First-principles data

Crystal  System  Method  d_min(C–Ru), adsorbate C to surface Ru [Å]  Longest C-C bond length in the adsorbate [Å]
CCHC(C)CHCHCC adsorbed on Ru(0001) with a precoverage of 2.0 CN nm⁻²  1.02 nm² cell  rev-vdW-DF2  1.91  1.48